Computed values

## YTi₂N₃ (I4/mmm)
PET-MAD-S 1.6 (machine-learned potential) results
elastic stiffness coefficient c44: 136.0 GPa
polycrystalline Poisson's ratio ν (Hill average): 0.207
polycrystalline longitudinal elastic wave velocity v_l: 8.435 km s⁻¹
transverse elastic wave velocity in the polycrystal: 5.128 km s⁻¹
Θ_D (elastic): 751.5 K

## KMg4Sb3 (R-3m), +3% biaxial strain in the (0001) plane
r2SCAN results
remark: without LO-TO splitting
ω_max(Γ): 306 1/cm

## RuNiSi2 (P4mm)
PET-OMat-S (machine-learned potential) results
formation energy per atom: -0.48 eV atom⁻¹

## ilmenite-type zinc metastannate (R-3), uniaxial strain ∥ [0001]: +2.4%
WC results
elastic strain energy: 3.322 meV per atom
longitudinal stress in uniaxial tension (+) or compression (−): 3.841 GPa

## ordered Ga₀.₅Al₀.₅P (P2₁/m)
MS2 results
remark: doubtful: it includes the strain energy of another functional's geometry
formation energy per atom: -0.39 eV atom⁻¹

## tetragonal CHN (I4mm), at 6 GPa
LDA results
volume: 8.3 Å3/atom

## Ta2HfAsP2 (Amm2), on the lattice of Ta2NbAsP2
mBEEF results
electronic density of states near the Fermi level (within about 0.2 eV): 0.619 states/eV per atom

## SrFe₂F₆ (P-31m)
r2SCAN results
crystal density: 3.973 g/cm^3
nearest-neighbor distance averaged over all atoms: 2.108 Å
lattice parameter a: 5.283 Å
c: 5.418 Å
mean distance d_avg of the 6 nearest atoms from the Fe site: 2.069 Å

## D022 Pd₃In, -1% isotropic strain within the (110) plane
PBEsol results
volume: 15.5 Å3/atom

## SrNiGe3 (I4mm)
PBEsol results
elastic stiffness coefficient c33: 142.6 GPa
elastic stiffness coefficient c44: 51.22 GPa
polarization-averaged intraband plasma energy: 4.842 eV
in-plane Drude plasma frequency: 5.196 eV
Drude plasma energy ħω_p along the c axis: 4.042 eV
orientation-averaged ρλ product: 15.62 10⁻¹⁶ Ω m²

## ordered CaSe₀.₂₅Te₀.₇₅ (Cmmm), uniaxial strain ∥ [010]: -3%
r2SCAN results
ε(0): 11.8

## Sn₂Ge₂Se₃Te (Pm), uniaxial ε_[010] = +4.5%, ε_⊥ = 0
rVV10 results
elastic strain energy: 10.54 meV per atom
longitudinal stress in uniaxial tension (+) or compression (−): 2.499 GPa

## TaSi (Pnma)
HSE06 results
computed band-gap energy: 0.00 eV

## CdMg3O4 (Cmmm)
PET-OMAD-S (machine-learned potential) results
incompressibility: 152 GPa

## Al₄S₄IClBr₂ (P1)
mTASK results
remark: doubtful
hole eff. mass (directional harmonic avg.): 1.606 m_e

## TaAlCu₄ (F-43m)
LDA results
remark: doubtful: it includes the strain energy of another functional's geometry
formation energy per atom: 0.05 eV atom⁻¹